First-principles data

## ScBi2S4Cl [C2/m]
HSE06 hybrid DFT results
theoretical band gap: 2.53 eV